First-principles data

Formula; Symmetry; System; Functional; Result; experimental value
cubic barium iron niobate (Ba2FeNbO6); #225; -; MACE-MPA-0 (machine-learned potential); lowest zone-centre optic mode frequency (negative when imaginary) 114.7 cm-1; -
TaTiW4; C2/m; -; PET-MAD-S 1.6 (machine-learned potential); lowest zone-centre optic mode frequency (negative when imaginary) 118.3 cm-1; -
cubic hafnium silicate (HfSiO4); #216; -; r2SCAN; "lowest zone-centre optic mode frequency (negative when imaginary) 44.19 cm-1; mean high-frequency relative permittivity 2.156; orientationally averaged refractive index in the long-wavelength limit 1.468; birefringence n∥ − n⊥ relative to the optic axis 0.000"; HfSiO4 (phase not stated): electronic permittivity 3.8
tetragonal HfTi4C4P; #139; -; MACE-MPA-0 (machine-learned potential); lowest zone-centre optic mode frequency (negative when imaginary) 49.66 cm-1; -
tetragonal Hf4NbN4; #87; -; MACE-MPA-0 (machine-learned potential); lowest zone-centre optic mode frequency (negative when imaginary) 99.42 cm-1; -
antiperovskite Yb3AlC; #221; -; PBEsol; "lowest zone-centre optic mode frequency (negative when imaginary) 46.79 cm-1; reflectance at 589 nm 44.54 %; real refractive index (589 nm) 1.505; k (589 nm) 2.140; real refractive index (193 nm) 0.721; k (193 nm) 1.335"; -
Pd4AuCuSn2; Pmmm; -4.5% biaxial strain in the (001) plane; PBEsol; lowest zone-centre optic mode frequency (negative when imaginary) 51.52 cm-1; -
monoclinic In2Sc3BN6; #6; -; PBEsol; lowest zone-centre optic mode frequency (negative when imaginary) -394.9 cm-1; -
monoclinic K2PdMg2Cl8; #12; -; r2SCAN; lowest zone-centre optic mode frequency (negative when imaginary) -88.58 cm-1; -
Co4ZnAl3; P4/mmm; -; PET-OMat-S (machine-learned potential); lowest zone-centre optic mode frequency (negative when imaginary) 120.8 cm-1; -
monoclinic Ag2CdSiSSe3; #8; -; PBEsol; lowest zone-centre optic mode frequency (negative when imaginary) 29.25 cm-1; -
monoclinic Zn2GeAs3; #8; -; MACE-MPA-0 (machine-learned potential); lowest zone-centre optic mode frequency (negative when imaginary) 56.80 cm-1; -
KCdCl2Br; P4/mmm; -; BLYP; lowest zone-centre optic mode frequency (negative when imaginary) -61.13 cm-1; -
W2Mo5; I4/mmm; -; SevenNet-l3i5 (machine-learned potential); lowest zone-centre optic mode frequency (negative when imaginary) 58.34 cm-1; -
monoclinic Mg2SiGeO6; #12; -; rigid-ion Morse (force field); lowest zone-centre optic mode frequency (negative when imaginary) 140.6 cm-1; -
orthorhombic Cd2HgS2Te; #44; -; MACE-MPA-0 (machine-learned potential); lowest zone-centre optic mode frequency (negative when imaginary) 34.69 cm-1; -
C14H10N2; P21/c; at 2 GPa; rVV10; lowest zone-centre optic mode frequency (negative when imaginary) 66.62 cm-1; -
tetragonal CaMgAuSi2; #119; -; AM05; lowest zone-centre optic mode frequency (negative when imaginary) 107.7 cm-1; -
monoclinic C6H9GaF3NO; #14; -; SevenNet-l3i5+D3(BJ) (machine-learned potential); lowest zone-centre optic mode frequency (negative when imaginary) 27.86 cm-1; -
Ni3In2; P-3m1; -; PBEsol; lowest zone-centre optic mode frequency (negative when imaginary) 107.7 cm-1; -
rhombohedral Au8In3Sn; #160; -; PBEsol; lowest zone-centre optic mode frequency (negative when imaginary) -56.10 cm-1; -
orthorhombic ScAl2BP4; #44; -; MACE-MPA-0 (machine-learned potential); lowest zone-centre optic mode frequency (negative when imaginary) 49.35 cm-1; -
tetragonal Rb2ZnSnTe4; #121; -; PET-OMAD-S+D3(BJ) (machine-learned potential); lowest zone-centre optic mode frequency (negative when imaginary) 39.59 cm-1; -
orthorhombic HfTi2Ni4Sb4; #40; -; PET-OMat-S (machine-learned potential); lowest zone-centre optic mode frequency (negative when imaginary) 66.49 cm-1; -